DFT results

La4ScGa5 (P4/mmm) by r2SCAN meta-GGA => 450 nm reflectance 60 %, 550 nm reflectance 62 %, 633 nm reflectance 60 %, 650 nm reflectance 61 %
Mg2MnTi2S6 (No. 12) by r2SCAN meta-GGA => NN Ti–S separation 2.46 Å, NN Mn–S separation 2.53 Å, NN Mg–S separation 2.55 Å
CaLaMg4 (Imm2) by r2SCAN meta-GGA => magnitude of e²qQ/h at the La site 31.0 MHz, highest pure quadrupole resonance frequency of lanthanum 6.64 MHz
Ga2(HPO3)3·4H2O (No. 4) by r2SCAN meta-GGA => conduction-band effective mass 1.20 mₑ
La2PtAg (No. 11) by r2SCAN meta-GGA => elastic tensor component C44 16.5 GPa, elastic tensor component C55 11.2 GPa, elastic tensor component C66 22.5 GPa, elastic tensor component C15 4.1 GPa, elastic tensor component C25 6.0 GPa, elastic tensor component C35 -3.1 GPa
KTl2TbBr6 (No. 146) by r²SCAN+rVV10 => conduction-band effective mass 1.80 mₑ
La5Cu2Ag (No. 140) by r2SCAN meta-GGA => average QTAIM charge of La 0.86 e, average QTAIM charge of Cu -1.32 e, average QTAIM charge of Ag -1.68 e
BaRh2GaSn (No. 107) by r2SCAN meta-GGA => bare conduction-electron plasma energy E_p 3.58 eV, lowest principal unscreened plasma frequency 2.92 eV, energy of the lowest plasmon mode 11.73 eV, solar absorptivity of the opaque material 46 %, visible light transmission (VLT) through a 10 nm film 29 %, width of the hyperbolic region 0.00 eV
C2H8CoMoN2O4 (No. 14) by r²SCAN+rVV10 => E_form -0.79 eV atom⁻¹
PtGeAs (Pbca) by r2SCAN meta-GGA => magnitude of e²qQ/h at the As site 41.2 MHz, highest pure quadrupole resonance frequency of arsenic 23.2 MHz
La3MgAlTe7 (P63) by r²SCAN+rVV10 => atomic volume 31.9 Å³/atom
C11H10BF2IN2 (No. 2) by r²SCAN+rVV10 => electron m* at 17° relative to the a axis 6.8 mₑ, effective electron mass at 13° to the b* axis 16 mₑ, electron effective mass along a direction 18° from the reciprocal axis c* 23 mₑ
Rb2Tl2PbCl6 (No. 12) by r²SCAN+rVV10 => centre of gravity of the occupied Pb 6s states with respect to the top of the valence band -6.03 eV, per-atom electron population of the occupied Pb(6p) states 1.3, per-atom electron population of the occupied Cl(3p) states 5.6, centre of gravity of the occupied Cl 3p states with respect to the top of the valence band -1.79 eV
YPtP (No. 187) by r2SCAN meta-GGA => ⟨V_Bader⟩(Y) 14.4 Å^3, ⟨V_Bader⟩(Pt) 23.5 Å^3, ⟨V_Bader⟩(P) 19.2 Å^3
KIr2F11 (No. 140) by r2SCAN meta-GGA => magnetic moment 0.00 μB/atom
Tl3WO7 (No. 63) by r2SCAN meta-GGA => computed fundamental gap including spin–orbit effects 0.00 eV
EuBi3O4Cl4 (No. 25) by r²SCAN+rVV10 => ⟨V_Bader⟩(Eu) 15.4 Å^3, ⟨V_Bader⟩(Bi) 18.1 Å^3, ⟨V_Bader⟩(O) 11.8 Å^3, ⟨V_Bader⟩(Cl) 25.7 Å^3
NaCu2AmF8 (No. 97) by r²SCAN+U => m(Cu) -0.78 Bohr magnetons, m(Am) 5.44 Bohr magnetons, m(F) -0.05 Bohr magnetons
ordered GeSe1.5S0.5 (No. 8) by r²SCAN+rVV10 => magnitude of e²qQ/h at the S site 28.4 MHz, highest pure quadrupole resonance frequency of sulfur 15.1 MHz
YZrFe6B4 (No. 47) by r2SCAN meta-GGA => per-atom electron population of the occupied Y(4d) states 2.3, centroid of the occupied Y 4d PDOS (E_F = 0) -2.89 eV, per-atom electron population of the occupied Zr(4d) states 3.0, centroid of the occupied Zr 4d PDOS (E_F = 0) -2.94 eV, per-atom electron population of the occupied Fe(3d) states 6.7, centroid of the occupied Fe 3d PDOS (E_F = 0) -2.78 eV
Ca3Ga2P4 (No. 15) by r2SCAN meta-GGA => density-of-states mass of conduction electrons 1.1 mₑ, conduction band effective density of states N_c at 300 K 2.7e+19 cm^-3, gap to the next-higher conduction band 0.01 eV, effective mass (holes) 0.38 mₑ, hole density-of-states effective mass 0.40 mₑ, effective DOS N_v (T = 300 K) 6.3e+18 cm^-3
LaMnC2 (No. 9) by r²SCAN+SOC => MAE per unit volume 0.24 MJ/m³, anisotropy energy E_ani 0.086 meV per magnetic atom, μ₀H_K 1.3 T, κ (magnetic hardness) 1.18, theoretical maximum energy product 43 kJ/m³, spin magnetization 0.46 T
La2RuAg (No. 38) by r2SCAN meta-GGA => La 5d PDOS at E_F (states/eV/La atom) 0.56, La 4f PDOS at E_F (states/eV/La atom) 0.052, Ru 4d PDOS at E_F (states/eV/Ru atom) 0.21, Ag 4d PDOS at E_F (states/eV/Ag atom) 0.019
Nb2B (No. 140) by r2SCAN meta-GGA => 450 nm reflectance 54 %, 550 nm reflectance 57 %, 633 nm reflectance 57 %, 650 nm reflectance 58 %